Computed values

When MgO (phase not stated) is measured, the band gap is 7.8 eV (bulk value, approximate). According to PBEsol, NiAs-type MgO in P63/mmc has a calculated band gap of 4.32 eV. According to PBEsol, Ga1 Hg3 Sr1 in I4mm has a calculated band gap of 0.00 eV. According to LDA, LaScIn2O6 in R-3 (+1.6% uniaxial strain along [11-20], other dimensions held) has a calculated band gap of 2.63 eV. According to HSE06, Br6 In1 Na2 Sc1 in R3 has a calculated band gap of 3.35 eV.